## α-alumina, calcium replacing aluminum complexed with zirconium replacing aluminum, charge +2, spin 1, about C1 symmetry, nucleus: Al with 6 O at 1.80 to 2.03 Å, 1.97 Å from the atom with the most spin, mean of 2 alike
DD-PBE0 on HSE06 geometries results
remark: the isotropic part lacks core polarization
a_iso(²⁷Al): -8.64 MHz
²⁷Al anisotropic hyperfine constant b (A∥ = a + 2b): -0.29 MHz

## aluminum nitride, scandium replacing aluminum complexed with a nitrogen self-interstitial, charge 0, spin 1/2, about Cs symmetry, nucleus: Al with 4 N at 1.87 to 1.90 Å, 4.49 Å from the atom with the most spin, mean of 2 alike
hybrid DFT (HSE06) results
remark: the isotropic part lacks core polarization
a_iso(²⁷Al): 12.0 MHz
²⁷Al anisotropic hyperfine constant b (A∥ = a + 2b): 1.26 MHz

## ordered Hf0.5Zr0.5O2 (Pc, no. 7), aluminum replacing hafnium complexed with aluminum replacing hafnium, polar orthorhombic phase, Hf and Zr in alternate (001) planes, charge -1, spin 1/2, about C1 symmetry, nucleus: Al with 5 O at 1.86 to 2.21 Å, part of the defect, 2.75 Å from the atom with the most spin
PBEsol on HSE06 geometries results
remark: this charge is never the stable one; the isotropic part lacks core polarization
a_iso(²⁷Al): -4.00 MHz
²⁷Al anisotropic hyperfine constant b (A∥ = a + 2b): 0.49 MHz

## beta-gallium oxide (C2/m, no. 12), aluminum replacing gallium complexed with iron replacing gallium, charge 0, spin 5/2, on the Ga site with 6 O at a mean 2.00 Å and the Ga site with 6 O at a mean 2.00 Å, about C1 symmetry, nucleus: Al with 6 O at 1.89 to 2.00 Å, part of the defect, 3.03 Å from the atom with the most spin
hybrid DFT (HSE06) results
remark: the isotropic part lacks core polarization
a_iso(²⁷Al): 1.10 MHz
²⁷Al anisotropic hyperfine constant b (A∥ = a + 2b): 0.73 MHz

## wurtzite GaN (P63mc), Al on Ga's site next to Mn on Ga's site, charge +1, spin 3/2, about C1 symmetry, nucleus: Al with 4 N at 1.88 to 1.90 Å, part of the defect, 3.21 Å from the atom with the most spin
DD-PBE0 on HSE06 geometries results
remark: the isotropic part lacks core polarization
a_iso(²⁷Al): 6.50 MHz
²⁷Al anisotropic hyperfine constant b (A∥ = a + 2b): 0.78 MHz